Relaxed structures from a DFT study of an adlayer of Al(CH3) on Ir(100)

They can include metastable forms and reference structures, such as a clean host or a free molecule. Learned potentials proposed many of the starting structures, and made any amorphous part.

A slab (Al16C16H48Ir80), relaxed in rev-vdW-DF2 with the first 48 atoms held:
160
Lattice="10.9144 0 0 0 10.9144 0 0 0 25" pbc="T T F"
Ir 0 0 6
Ir 2.729 0 6
Ir 5.457 0 6
Ir 8.186 0 6
Ir 0 2.729 6
Ir 2.729 2.729 6
Ir 5.457 2.729 6
Ir 8.186 2.729 6
Ir 0 5.457 6
Ir 2.729 5.457 6
Ir 5.457 5.457 6
Ir 8.186 5.457 6
Ir 0 8.186 6
Ir 2.729 8.186 6
Ir 5.457 8.186 6
Ir 8.186 8.186 6
Ir 1.364 1.364 7.929
Ir 4.093 1.364 7.929
Ir 6.822 1.364 7.929
Ir 9.55 1.364 7.929
Ir 1.364 4.093 7.929
Ir 4.093 4.093 7.929
Ir 6.822 4.093 7.929
Ir 9.55 4.093 7.929
Ir 1.364 6.822 7.929
Ir 4.093 6.822 7.929
Ir 6.822 6.822 7.929
Ir 9.55 6.822 7.929
Ir 1.364 9.55 7.929
Ir 4.093 9.55 7.929
Ir 6.822 9.55 7.929
Ir 9.55 9.55 7.929
Ir 0 0 9.859
Ir 2.729 0 9.859
Ir 5.457 0 9.859
Ir 8.186 0 9.859
Ir 0 2.729 9.859
Ir 2.729 2.729 9.859
Ir 5.457 2.729 9.859
Ir 8.186 2.729 9.859
Ir 0 5.457 9.859
Ir 2.729 5.457 9.859
Ir 5.457 5.457 9.859
Ir 8.186 5.457 9.859
Ir 0 8.186 9.859
Ir 2.729 8.186 9.859
Ir 5.457 8.186 9.859
Ir 8.186 8.186 9.859
Ir 1.367 1.364 11.776
Ir 4.094 1.364 11.805
Ir 6.824 1.364 11.776
Ir 9.551 1.364 11.805
Ir 1.362 4.093 11.766
Ir 4.087 4.092 11.794
Ir 6.819 4.093 11.766
Ir 9.545 4.092 11.794
Ir 1.367 6.821 11.776
Ir 4.094 6.821 11.805
Ir 6.824 6.821 11.776
Ir 9.551 6.821 11.805
Ir 4.087 9.549 11.794
Ir 9.545 9.549 11.794
Ir 1.362 9.55 11.766
Ir 6.819 9.55 11.766
Ir 0.035 2.744 13.747
Ir 5.492 2.744 13.747
Ir 0.035 8.201 13.747
Ir 5.492 8.201 13.747
Ir 2.694 2.735 13.757
Ir 8.151 2.735 13.757
Ir 0.032 5.439 13.753
Ir 5.489 5.439 13.753
Ir 2.691 5.453 13.757
Ir 8.148 5.453 13.757
Ir 2.694 8.192 13.757
Ir 8.151 8.192 13.757
Ir 0.032 10.896 13.753
Ir 2.691 10.91 13.757
Ir 5.489 10.896 13.753
Ir 8.148 10.91 13.757
Al 4.143 1.379 15.277
Al 9.6 1.379 15.277
Al 4.088 4.108 15.328
Al 9.545 4.108 15.328
Al 4.143 6.836 15.277
Al 9.6 6.836 15.277
Al 4.088 9.565 15.329
Al 9.545 9.565 15.328
Al 1.348 1.364 15.501
Al 6.805 1.364 15.501
Al 1.348 6.821 15.501
Al 6.805 6.821 15.501
Al 1.4 4.098 15.617
Al 6.857 4.098 15.616
Al 1.4 9.556 15.616
Al 6.857 9.556 15.616
H 2.941 0.329 17.083
H 8.398 0.329 17.083
C 3.483 1.263 17.061
C 8.94 1.263 17.061
H 2.747 2.057 17.08
H 8.205 2.057 17.08
H 2.941 5.786 17.083
H 8.398 5.786 17.083
C 3.483 6.72 17.061
C 8.94 6.721 17.061
H 2.747 7.514 17.079
H 8.205 7.514 17.08
C 4.344 3.888 17.235
C 9.801 3.888 17.235
C 4.344 9.346 17.235
C 9.801 9.346 17.235
H 5.258 3.324 17.259
H 10.716 3.324 17.259
H 5.258 8.78 17.26
H 10.715 8.78 17.259
C 0.759 1.207 17.448
C 6.216 1.207 17.448
C 0.759 6.664 17.448
C 6.216 6.664 17.448
H 0.1 0.362 17.513
H 5.557 0.362 17.513
H 0.1 5.819 17.514
H 5.557 5.819 17.513
C 1.667 4.06 17.724
C 7.124 4.06 17.724
C 1.667 9.517 17.723
C 7.124 9.518 17.723
H 3.641 3.284 17.77
H 9.098 3.284 17.77
H 4.479 4.785 17.83
H 9.936 4.785 17.83
H 3.64 8.742 17.77
H 9.098 8.742 17.77
H 4.479 10.242 17.83
H 9.936 10.242 17.83
H 0.211 2.045 17.853
H 5.668 2.045 17.853
H 0.212 7.502 17.853
H 5.669 7.502 17.853
H 4.026 1.343 17.998
H 9.484 1.343 17.998
H 4.026 6.801 17.998
H 9.484 6.801 17.998
H 1.578 1.027 18.137
H 7.035 1.027 18.137
H 1.902 3.059 18.079
H 7.359 3.059 18.079
H 2.455 4.701 18.099
H 7.912 4.701 18.099
H 1.578 6.484 18.137
H 7.035 6.484 18.137
H 1.902 8.516 18.079
H 7.359 8.516 18.079
H 2.454 10.159 18.098
H 7.912 10.159 18.098
H 0.784 4.353 18.276
H 6.241 4.353 18.276
H 0.783 9.81 18.275
H 6.241 9.81 18.275

A slab (Ir80), relaxed in rev-vdW-DF2 with the first 48 atoms held:
80
Lattice="10.9144 0 0 0 10.9144 0 0 0 25" pbc="T T F"
Ir 0 0 6
Ir 2.729 0 6
Ir 5.457 0 6
Ir 8.186 0 6
Ir 0 2.729 6
Ir 2.729 2.729 6
Ir 5.457 2.729 6
Ir 8.186 2.729 6
Ir 0 5.457 6
Ir 2.729 5.457 6
Ir 5.457 5.457 6
Ir 8.186 5.457 6
Ir 0 8.186 6
Ir 2.729 8.186 6
Ir 5.457 8.186 6
Ir 8.186 8.186 6
Ir 1.364 1.364 7.929
Ir 4.093 1.364 7.929
Ir 6.822 1.364 7.929
Ir 9.55 1.364 7.929
Ir 1.364 4.093 7.929
Ir 4.093 4.093 7.929
Ir 6.822 4.093 7.929
Ir 9.55 4.093 7.929
Ir 1.364 6.822 7.929
Ir 4.093 6.822 7.929
Ir 6.822 6.822 7.929
Ir 9.55 6.822 7.929
Ir 1.364 9.55 7.929
Ir 4.093 9.55 7.929
Ir 6.822 9.55 7.929
Ir 9.55 9.55 7.929
Ir 0 0 9.859
Ir 2.729 0 9.859
Ir 5.457 0 9.859
Ir 8.186 0 9.859
Ir 0 2.729 9.859
Ir 2.729 2.729 9.859
Ir 5.457 2.729 9.859
Ir 8.186 2.729 9.859
Ir 0 5.457 9.859
Ir 2.729 5.457 9.859
Ir 5.457 5.457 9.859
Ir 8.186 5.457 9.859
Ir 0 8.186 9.859
Ir 2.729 8.186 9.859
Ir 5.457 8.186 9.859
Ir 8.186 8.186 9.859
Ir 1.364 1.364 11.821
Ir 4.093 1.364 11.821
Ir 6.821 1.364 11.821
Ir 9.55 1.364 11.821
Ir 1.364 4.093 11.821
Ir 4.093 4.093 11.821
Ir 6.822 4.093 11.821
Ir 9.55 4.093 11.821
Ir 1.364 6.822 11.821
Ir 4.093 6.821 11.821
Ir 6.821 6.822 11.821
Ir 9.55 6.822 11.821
Ir 1.364 9.55 11.82
Ir 4.093 9.55 11.821
Ir 6.822 9.55 11.821
Ir 9.55 9.55 11.821
Ir 0 0 13.641
Ir 2.728 0 13.64
Ir 5.457 0 13.641
Ir 8.186 0 13.641
Ir 0 2.729 13.641
Ir 2.729 2.729 13.641
Ir 5.457 2.729 13.641
Ir 8.186 2.729 13.641
Ir 0 5.457 13.641
Ir 2.729 5.457 13.641
Ir 5.457 5.457 13.641
Ir 8.186 5.457 13.641
Ir 0 8.186 13.641
Ir 2.729 8.186 13.64
Ir 5.457 8.186 13.641
Ir 8.186 8.186 13.641
